DFT results

Q: What does r2SCAN give for cubic ordered Mg0.75Zn0.25S [#215]?
A: The incompressibility is 64 GPa.

Task: estimate the r2SCAN result for LaTiIr2Al [I-4m2].
Answer: incompressibility 141 GPa

Task: estimate the r2SCAN result for tetragonal La2Y4Ge3O2 [#139].
Answer: incompressibility 83 GPa

Task: estimate the r2SCAN result for orthorhombic Sc4C2P [#63].
Answer: incompressibility 126 GPa

Task: estimate the r2SCAN result for orthorhombic Ti4Ru3Pd [#47].
Answer: incompressibility 210 GPa

Task: estimate the r2SCAN result for YScPd4Zn2 [R-3m].
Answer: incompressibility 104 GPa

Q: What does r2SCAN give for tetragonal Mg2IrPd [#123]?
A: The incompressibility is 128 GPa.

Q: What does r2SCAN give for tetragonal Pd2Zn2In [#127]?
A: The incompressibility is 119 GPa.

Task: estimate the r2SCAN result for ThAsSe [P4/nmm].
Answer: incompressibility 91 GPa

Q: What does r2SCAN give for tetragonal SrPt2Zn2 [#139]?
A: The incompressibility is 99 GPa.

Q: What does r2SCAN+U give for CaCoP2O7 [P-1]?
A: The incompressibility is 78 GPa.

Task: estimate the r2SCAN result for monoclinic zinc monoarsenide [#8].
Answer: incompressibility 64 GPa